First-principles data

A surface Rh atom (bonded to 9 Rh, and to 2 C of the adsorbate; 0.1 Å above the adsorbate-free surface's top heavy atom) beside intact adsorbed C2H2 on bare (111)-oriented rhodium surface (areal coverage of 1.01 per square nanometer) was studied in RPBE ΔSCF on r²SCAN+rVV10 geometries, where its Rh 3d5/2 binding energy (referenced to the Fermi level, calibrated to one measured line) equals 307.19 eV and its Rh 3d5/2 binding energy shift relative to the substrate peak equals -0.03 eV.

Within r²SCAN on r²SCAN+rVV10 geometries, intact adsorbed SiH(NMe2)3 on hydroxylated monoclinic HfO2(-111) surface (2.3 terminal OH/nm², 2.3 bridging OH/nm²) (areal coverage of 0.76 per square nanometer) is found to have a ΔE_vac (adsorbate-covered minus adsorbate-free surface) of -0.66 eV.

Vanadium at an interstitial site in silicon (Si) (charge-state-specific ground-state geometry) was studied in DD-r²SCAN (remark: the spin is unsure), where its principal value of the isotropic elastic dipole tensor, P, for q = +1 and EF = E_VBM (positive = expansive) equals 4.2 eV.

An O atom (bonded to 3 In and 1 Ga; to 2 In and 1 Ga without the defect; 3.70 Å from the defect) at interstitial H (charge +1; as a hydroxyl; nearest metals Zn at 2.5 Å, In at 2.7 Å, In at 2.7 Å, In at 2.7 Å and Zn at 2.9 Å) in non-crystalline In–Ga–Zn oxide with [In]:[Ga]:[Zn] = 2:1:3 was studied in LAK on r²SCAN geometries (remark: such values missed their lab check; a learned potential made the glass; includes a lasting rearrangement of the glass), where its ¹⁷O quadrupole coupling constant (C_Q) equals -2.23 MHz.

A neutral P atom on Si's site in clean Si(001)-2×1, with its top layer of As (2.36 nm² cell) was studied in RPBE//r²SCAN+rVV10 (remark: r2SCAN+rVV10 missed its lab check), where its segregation energy from layer 9 to layer 2, negative if favorable equals 0.31 eV, its segregation energy from layer 9 to layer 3 (between dimer rows), negative if favorable equals 0.28 eV, its E_seg, 9th → 3rd layer, under a dimer row (negative if favorable) equals -0.09 eV, its fourth-layer segregation energy between the dimer rows, referenced to the ninth layer, negative if favourable equals 0.21 eV, its energy change on moving the atom from the ninth to the fourth layer, beneath a dimer row equals -0.02 eV and its energy of the atom in the sixth layer relative to the ninth layer equals 0.02 eV.

Within rev-vdW-DF2//r²SCAN+rVV10, the reaction Ru(EtCp)2 → C14H17Ru* + H* (by C-H scission; Ru(EtCp)2 = bis(ethylcyclopentadienyl)ruthenium) at a full inhibitor layer of butylamine (bound by BuNH2 → C4H10N* + ½ H2; 6.1 per nm²), less one molecule per cell, on bare Cu(111) (1.48 nm² cell) (remark: not checked against measurements) is found to have an energy change of reaction from isolated reactants to adsorbed products of 1.46 eV.

gaseous RhHClI(PF3) was studied in ωB97X-D3(BJ), where its dipole moment equals 1.84 D.

CH3C(C)CH* → CH3CC* + CH* on Si-terminated Mo3Si(110) was studied in optB88-vdW//rev-vdW-DF2 (remark: the same calculation in rev-vdW-DF2 missed its lab check), where its ETS − EIS, with the adsorbed reactant as initial state equals 1.58 eV.

Within r2SCAN, the Sc_Ga defect in rhombohedral indium gallium zinc oxide (ZnInGaO4) in R3m (ordered host, defect in charge state 0) is found to have a shortest Sc–O distance around Sc (×3) of 2.01 Å, a stretching force constant between scandium and each of its 3 nearest oxygen atoms of 9.2 eV/Å², a d(Sc–O) for the 4th–5th nearest O atoms of 2.07 Å and a radial spring constant between scandium and the 4th to 5th closest oxygen atoms of 5.3 eV/Å².

Within r²SCAN+rVV10//rev-vdW-DF2, an adlayer of SiF on Co/Si-terminated CoSi2(110) (1.21 nm² cell) (remark: not checked against measurements) is found to have an adsorbate formation energy, averaged over all adsorbates at 0.8/nm², with respect to HF(g), SiH4(g) and H2(g) of -2.26 eV, an adsorbate formation energy, averaged over all adsorbates at 2.5/nm², with respect to HF(g), SiH4(g) and H2(g) of -2.06 eV, an adsorbate formation energy, averaged over all adsorbates at 4.9/nm², with respect to HF(g), SiH4(g) and H2(g) of -2.02 eV, an adsorbate formation energy, averaged over all adsorbates at 7.4/nm², with respect to HF(g), SiH4(g) and H2(g) of -2.05 eV, an adsorbate formation energy, averaged over all adsorbates at 9.9/nm², with respect to HF(g), SiH4(g) and H2(g) of -1.97 eV and an adsorbate formation energy, averaged over all adsorbates at 10.7/nm², with respect to HF(g), SiH4(g) and H2(g) of -1.87 eV.

cubic nickel disilicide (NiSi2) in Fm-3m was studied in RPBE (remark: not checked against measurements; which defect holds an off-stoichiometry is unsure), where its energy of formation of a Schottky defect per formula unit in the dilute limit equals 2.08 eV, its antisite pair formation energy (non-interacting defects) equals 1.86 eV, its formation energy of an Ni Frenkel pair (isolated vacancy and interstitial) equals 2.95 eV and its formation energy of an Si Frenkel pair (isolated vacancy and interstitial) equals 4.00 eV.

Within r²SCAN-D4//ωB97X-D3(BJ), dissociative attachment (e + TaH → Ta + H⁻, gas phase) (remark: not checked against measurements; a ground state's spin is unsure; an atom's spin-orbit lowering may be too small) is found to have a thermochemical threshold at 0 K of 1.94 eV.